{"compound": "O2 adsorbed on Ge(111), with one H on each top Ge atom", "system": "coverage 0.80 per nm², intact", "method": "r2SCAN+rVV10", "remark": "at best metastable, as a reacted form is lower in r2SCAN+rVV10", "substrate deformation energy E_def,sub [eV]": 0.00, "adsorbate deformation energy [eV]": 0.00, "ΔE_int of the deformed adsorbate and slab [eV]": -0.07, "E_c^nl contribution to E_ads [eV]": -0.06, "ΔZPE of adsorption [eV]": 0.01, "maximum harmonic frequency of the adsorbate [1/cm]": 1620}
{"compound": "SiH₂Cl–H bond-breaking step SiH₃Cl* → SiH₂Cl* + H* on Si-terminated NiSi₂(111) with 5.2 CH₂CHCH₂ nm⁻² preadsorbed", "system": "in-plane cell area 1.15 nm²", "method": "harmonic transition-state theory on rev-vdW-DF2", "remark": "this method missed its lab check on clean surfaces' barriers; the surface itself rearranges; the layer has a lower arrangement that the search missed; the layer rearranges into a higher form than its reference, and a lower one may exist; the search may have missed a lower arrangement of the layer", "decadic logarithm of the forward rate coefficient in s⁻¹ at 200 °C": -3.0, "decadic logarithm of the forward rate coefficient in s⁻¹ at 300 °C": -0.5, "decadic logarithm of the forward rate coefficient in s⁻¹ at 400 °C": 1.2, "log10(k_rev/s⁻¹) at 300 °C, per site at unit coverages": -4.3}
{"compound": "monoclinic (P21/c) Hf0.5Zr0.5O2 with Na on 6.25% of the cation sites and compensating vacancies on 4.69% of the O sites", "system": "stress-free, one quasi-random Hf15Zr15Na2O61 cell", "method": "DFT-r2SCAN", "mean static dielectric constant at fixed strain": 18.0, "lowest principal static dielectric constant at constant strain": 15.5, "second-largest principal static permittivity at constant strain": 18.9, "highest principal static relative permittivity at constant strain": 19.6}
{"compound": "H/Si(110) at a coverage of one H on every top-layer Si atom", "system": "etch step I2(g) → I (on the site's neighbour I) + I (on the site's neighbour Si), with the surface's Si-Si (the named bond) parted (the first reaction of I2 near the Si-Si chain bond of (*Si)(*SiH)SiI2; once the site has reacted with 1 HI), simulation cell of 1.25 nm²", "method": "RPBE//r2SCAN+rVV10", "remark": "r2SCAN+rVV10 missed its lab check on barriers; a barrierless path may exist; a lower path may exist; another bond may react more easily", "energy barrier from the adsorbed reactants to the transition state [eV]": 1.43, "transition-state energy relative to the separated reactants [eV]": 1.40, "E_a,rev [eV]": 0.58}